## Ag2GeS3 (Imm2), (100) facet, 3.8 Å thick layer
WC results
ionization energy: 5.49 eV

## MoAl2O6 (P42/mnm), (001) facet, 12.9 Å thick layer
r2SCAN-L results
ionization energy: 5.19 eV

## ZrMoSe4 (Cm), sheet, 2 layers
HSE06+D3(BJ) results
remark: doubtful
ionization energy: 6.23 eV

## ZrLiCsF6 (P312), (11-20) facet, 8.2 Å thick layer
PBEsol results
ionization energy: 7.08 eV

## AuCsTeSe2 (C2/c), (001) facet, 10.9 Å thick layer
HSE06 results
ionization energy: 5.40 eV

## rubidium hexafluororuthenate(V) (R-3m), (11-20) facet, 3.9 Å thick layer
PBEsol results
ionization energy: 7.49 eV

## GaNa5Ge2 (P21/m), (100) facet, 11.1 Å thick layer
r2SCAN+SOC results
ionization energy: 2.49 eV

## MnPbTeO6 (P312), (11-20) surface, 7.7 Å film
HLE16 results
remark: not the ground state
ionization energy: 8.14 eV

## platinum disulfide, two-dimensional structure
PBEsol results
ionization energy: 6.33 eV

## Sn2SSe3 (P2/m), sheet, 1 layer
vdW-DF-C09 results
remark: doubtful
ionization energy: 6.34 eV

## AlZnPS, (11-20) surface slab, ~13 Å thick, indexed on the ordered crystal's axes, outermost P replaced by As
LDA results
ionization energy: 5.84 eV

## ordered Mg0.5Hg0.5S (Cm), (010) facet, 3.8 Å thick layer
PBEsol results
ionization energy: 5.94 eV

## MgZn3S3Se (P3m1), (11-20) surface, 5.8 Å film
MS1 results
ionization energy: 6.12 eV

## Sn2TeS6 (P-31m), two-dimensional structure, layer count 4
LDA results
ionization energy: 6.14 eV

## NiLaSrO4 (I4mm), (100) facet, 3.8 Å thick layer
HSE12 results
remark: doubtful: this k-mesh is coarse for a metal
ionization energy: 5.35 eV

## Mo2TiS5Se (Cm), two-dimensional structure, layer count 2
EV93 results
remark: doubtful
ionization energy: 5.52 eV

## CdCu2GeS3Te (Cm), (010) facet, 7.9 Å thick layer
PBEsol results
ionization energy: 5.40 eV

## Ag2SrTe2 (P-3m1), (11-20) facet, 11.6 Å thick layer
r2SCAN+rVV10 results
ionization energy: 4.55 eV

## perovskite bismuth indate (Pna21), (100) facet, 11.9 Å thick layer
PBEsol results
ionization energy: 6.00 eV

## ordered AgCl0.5Br0.5 (Fmm2), (100) facet, 5.6 Å thick layer
AM05 results
ionization energy: 5.90 eV

## Sb6SeTe8 (C2/m), two-dimensional structure, 1-layer
r2SCAN+D3(BJ) results
ionization energy: 5.08 eV

## Pb3Sn2SSe4 (I4/mmm), (100) surface, 8.5 Å film
HSE06 results
ionization energy: 4.75 eV

## ScKSe2 (P-3m1), (11-20) facet, 13.7 Å thick layer
HSE06 results
ionization energy: 4.91 eV

## Pt3TeS4Se (R3), two-dimensional structure, layer count 2
rVV10 results
remark: doubtful
ionization energy: 4.80 eV